DFT results

When Ca2BN2H [Pnma, #62] is calculated with GW (G0W0 from r2SCAN), the computed least direct gap is 5.49 eV, the quasiparticle weight at valence top is 0.77 and the quasiparticle weight at conduction bottom is 0.82.

When Cs3Ca2Br4Cl3 [Immm, #71] is calculated with HSE06, the computed least direct gap is 6.06 eV and the computed band gap with spin-orbit coupling is 5.90 eV.